Computed values

Q: What does r²SCAN+rVV10 give for Ta3SBr6Cl [No. 156]?
A: The mean Bader charge on tantalum atoms is 1.61 e, the mean Bader charge on sulfur atoms is -0.91 e, the mean Bader charge on bromine atoms is -0.54 e and the mean Bader charge on chlorine atoms is -0.70 e.

Task: estimate the DFT (r2SCAN) result for YCu4Zn8 [No. 139].
Answer: mean Bader charge on yttrium atoms 1.66 e, mean Bader charge on copper atoms -0.32 e and mean Bader charge on zinc atoms -0.05 e

Q: What does DFT (r2SCAN) give for Sc6CSe3S2 [No. 12]?
A: The mean Bader charge on scandium atoms is 1.64 e, the mean Bader charge on carbon atoms is -2.40 e, the mean Bader charge on selenium atoms is -1.41 e and the mean Bader charge on sulfur atoms is -1.60 e.

Q: What does r²SCAN+U give for CsV2WO8 [P-3m1]?
A: The mean Bader charge on cesium atoms is 0.92 e, the mean Bader charge on vanadium atoms is 2.26 e, the mean Bader charge on tungsten atoms is 3.11 e and the mean Bader charge on oxygen atoms is -1.07 e.

Q: What does DFT (r2SCAN) give for MgZr2Zn6 [P6/mmm]?
A: The mean Bader charge on magnesium atoms is 1.57 e, the mean Bader charge on zirconium atoms is 1.32 e and the mean Bader charge on zinc atoms is -0.70 e.

Q: What does DFT (r2SCAN) give for SrCu2In3 [Cmcm]?
A: The mean Bader charge on strontium atoms is 1.35 e, the mean Bader charge on copper atoms is -0.30 e and the mean Bader charge on indium atoms is -0.25 e.

Task: estimate the r²SCAN+U result for Rb2U3NbO12 [C2/m].
Answer: mean Bader charge on rubidium atoms 0.93 e, mean Bader charge on uranium atoms 3.01 e, mean Bader charge on niobium atoms 2.93 e and mean Bader charge on oxygen atoms -1.15 e

Task: estimate the r²SCAN+rVV10 result for Ba2AtBrF2 [No. 99].
Answer: mean Bader charge on barium atoms 1.61 e, mean Bader charge on astatine atoms -0.71 e, mean Bader charge on bromine atoms -0.80 e and mean Bader charge on fluorine atoms -0.86 e